We ran r2SCAN+rVV10 on a neutral Te vacancy in In4Te3 (Pnnm) (site 4g at 0.36 0.78 0, Te-rich) and found that its change of net moment is 0.0 μB.

When a neutral vacant Ga site (Va_Ga) in D03 Fe3Ga (Ga-rich) is calculated with r2SCAN (remark: Another defect let the crystal relax to a form that is 8 meV per atom lower, so the crystal may be unstable, though in a metal so small a gain may come from the sampling of k-points), the change of net moment is -0.1 μB.

We ran r2SCAN+U on a neutral vacant O site (Va_O) in trilayer nickelate La438 (site 4d at 0 0.5 0.25, O-rich) and found that its change of net moment is 0.0 μB.

When a neutral vacant O site (Va_O) in nickel orthosilicate spinel (O-rich) is calculated with r2SCAN+U, the change of net moment is 0.0 μB.